DFT results

unsupported 5-cation-layer (001) slab cleaved from ferroelectric o-Hf0.5Zr0.5O2 (Pca21), polar axis along c, alternating Hf and Zr planes, clean surfaces labeled by the as-cut polarization | one-shot HSE06 on r²SCAN+rVV10 orbitals and geometries (remark: not checked against measurements) | E(parent bulk) − E(monoclinic P21/c bulk) 66.7 meV per cation
free-standing cubic (P-43m) HfO2(111) slab with 5 cation layers, HF coverage of 1 per 44 Å² on each side | r²SCAN+rVV10 (remark: not checked against measurements) | E(parent bulk) − E(monoclinic P21/c bulk) 152.1 meV per cation
unsupported (101) nanosheet comprising 8 cationic layers of orthorhombic Pbcn-ZrO2, indices based on a 5.0 × 5.6 × 5.2 Å unit cell, bare surfaces | LDA on r²SCAN+rVV10 geometries (remark: not checked against measurements) | E(parent bulk) − E(monoclinic P21/c bulk) 198.1 meV per cation